DFT results

With TPSSh, we obtain for Al<sub>2</sub>Ga<sub>2</sub>N<sub>3</sub>P in Cmm2 ((001)-plane biaxial strain: +0.5%) a calculated band gap of 0.72 eV.